DFT results

1. Au3TaSe4 (space group P-43m): r2SCAN mean NN distance 2.534 Å, a-axis length 6.079 Å, mean bond length between the Se site and its 4 nearest neighbours 2.568 Å
2. ZrGeC2 (space group P3m1), using the ZrSiC2 cell parameters: r2SCAN mean NN distance 1.991 Å, mean bond length between the Ge site and its 4 nearest neighbours 2.000 Å
3. Pb3MgSe2Te2 (space group R3m), using the Pb3CdSe2Te2 cell parameters: HSE06 mean NN distance 3.047 Å, mean bond length between the Mg site and its 6 nearest neighbours 2.961 Å
4. CdGaSbTe (space group R3m), on the lattice of HgGaSbTe: r2SCAN mean NN distance 2.709 Å, mean bond length between the Cd site and its 4 nearest neighbours 2.813 Å
5. NbPt2Se4Te2 (space group C2/m), on the lattice of VPt2Se4Te2: rVV10 mean NN distance 2.641 Å, mean bond length between the Nb site and its 6 nearest neighbours 2.681 Å
6. hafnia (space group Pca21), ε_biax = -3% in the (001) plane, all other strains zero: r2SCAN mean NN distance 2.026 Å, shortest Hf–X distance (X in the first shell) 1.996 Å, maximum first-shell bond length around hafnium 2.177 Å
7. hexagonal Al4SiC4, ε_biax = +1.5% in the (0001) plane, all other strains zero: HSE06 mean NN distance 1.947 Å, shortest C–X distance (X in the first shell) 1.862 Å, maximum first-shell bond length around carbon 2.168 Å
8. PdCuSbO (space group P4/nmm), using the PdCuAsO cell parameters: r2SCAN mean NN distance 2.289 Å, mean bond length between the Sb site and its 5 nearest neighbours 2.629 Å